Computed values

Task: estimate the RPBE result for an adsorbed gold cluster of 2 atoms on clean TiN(100) (lowest form found, unreacted with the surface) (remark: the same calculation in r2SCAN+rVV10 missed its lab check).
Answer: binding energy per atom against isolated adatoms (positive if bound) -0.12 eV, energy to detach one atom as an isolated adatom -0.23 eV, energy per atom relative to the bulk metal 0.51 eV and binding energy per atom against free atoms (positive if bound) 1.95 eV

Q: What does HSE06+D3(BJ)//r²SCAN+rVV10 give for a 6-atom Pt nanocluster on the hydroxylated α-Al2O3(0001) surface carrying 15.3 bridging OH per nm² (lowest form found, unreacted with the surface) (remark: the same calculation in r2SCAN+rVV10 missed its lab check; the program warned about an electronic state)?
A: The binding energy per atom against isolated adatoms (positive if bound) is 1.64 eV, the binding energy per atom against free atoms (positive if bound) is 3.43 eV and the energy to split into adsorbed clusters of 4 and 2 atoms is 2.95 eV.